ordered BaGe3Te3.5Se0.5 (Cm) was studied in PET-OMat-S (machine-learned potential) (remark: doubtful: the cell and its end members may not have kept one structure), where its mixing energy relative to BaGe3Se4 and BaGe3Te4 in the Pm structure equals 12.94 meV per atom.